Task: estimate the DFT-r2SCAN result for Ti4Cu15O (space group P-3).
Answer: V/N 12.2 Å³/atom

Q: What does DFT-r2SCAN give for LiZn₆Mo₁₆TcO₅₆ (space group #1)?
A: The V/N is 18.1 Å³/atom.